DFT results

[r²SCAN+rVV10] CrMoAs2O6 (P-31c): theoretical density = 4.88 g/cm³, energy above the lowest-energy combination of other phases = 101 meV/atom, cohesive energy = 5.01 eV per atom
[r2SCAN meta-GGA] KWSbO6 (P-1): theoretical density = 5.92 g/cm³, energy above the lowest-energy combination of other phases = 50 meV/atom, cohesive energy = 5.18 eV per atom [experimental value: KWSbO6 (pyrochlore-related, Fd-3m): density = 5.4886 g/cm³ (powder, calculated from X-ray cell)]
[r2SCAN meta-GGA] beryllium monoxide (Pnnm): theoretical density = 3.00 g/cm³, cohesive energy = 6.29 eV per atom [experimental value: BeO (P63mc): density = 3.02 g/cm³ (theoretical density), cohesive energy = 281 kcal/mol (experimental atomization energy per formula unit)]
[r2SCAN meta-GGA] intermetallic Mn2BeAl (P4/mmm): theoretical density = 5.08 g/cm³, energy above the lowest-energy combination of other phases = 74 meV/atom, cohesive energy = 3.64 eV per atom, DOS at the Fermi level = 0.54 per eV per atom
[r2SCAN meta-GGA] Li2Dy2O(PO4)2 (I-42m): theoretical density = 5.21 g/cm³
[DFT (PBE)] cesium chromium telluride CsCrTe2 (R-3m): theoretical density = 5.53 g/cm³, energy above the lowest-energy combination of other phases = 24 meV/atom, cohesive energy = 2.94 eV per atom
[r2SCAN meta-GGA] Sc4Pt4Si7 (I4/mmm): theoretical density = 7.97 g/cm³, energy above the lowest-energy combination of other phases = 185 meV/atom, cohesive energy = 5.60 eV per atom, DOS at the Fermi level = 0.35 per eV per atom
[r2SCAN meta-GGA] potassium scandium sulfide KScS2 (R-3m): theoretical density = 2.67 g/cm³, cohesive energy = 4.73 eV per atom
[r2SCAN meta-GGA] MgCoIO6 (P312): theoretical density = 5.37 g/cm³, energy above the lowest-energy combination of other phases = -33 meV/atom, cohesive energy = 3.99 eV per atom
[r²SCAN+rVV10] Cu2ZnCl4 (I-42m): theoretical density = 3.81 g/cm³, energy above the lowest-energy combination of other phases = 29 meV/atom, cohesive energy = 3.11 eV per atom
[r²SCAN+U] LiFeSiO4 (Pc): theoretical density = 3.10 g/cm³, energy above the lowest-energy combination of other phases = 81 meV/atom
[r2SCAN meta-GGA] intermetallic ScTiCo2 (Fm-3m): theoretical density = 6.10 g/cm³, energy above the lowest-energy combination of other phases = 8 meV/atom, cohesive energy = 4.88 eV per atom, DOS at the Fermi level = 0.36 per eV per atom
[r2SCAN meta-GGA] thallium copper zirconium sulfide TlCuZrS3 (Cmcm): theoretical density = 5.81 g/cm³, energy above the lowest-energy combination of other phases = -29 meV/atom, cohesive energy = 4.60 eV per atom
[r2SCAN meta-GGA] rhombohedral BaCeO3 (R-3c): theoretical density = 6.30 g/cm³, energy above the lowest-energy combination of other phases = -36 meV/atom, cohesive energy = 6.33 eV per atom [experimental value: BaCeO3 (tetragonal perovskite): density = 6.363 g/cm³ (theoretical density)]
[r²SCAN+rVV10] tetragonal bismuth cobaltate (P4mm): theoretical density = 8.17 g/cm³, energy above the lowest-energy combination of other phases = 52 meV/atom, cohesive energy = 4.53 eV per atom
[r2SCAN meta-GGA] Na2MnVO4 (Pc): theoretical density = 3.22 g/cm³, energy above the lowest-energy combination of other phases = 63 meV/atom, cohesive energy = 4.86 eV per atom